* Al-doped polar orthorhombic Hf$_{0.75}$Zr$_{0.25}$O$_2$ (Pca2₁) with Al on 6.25% of cation sites and charge-compensating vacancies on 1.56% of O sites, stress-free, one quasi-random Hf23Zr7Al2O63 cell: r2SCAN (remark: not checked against measurements) average high-frequency dielectric constant ε$_∞$ 4.68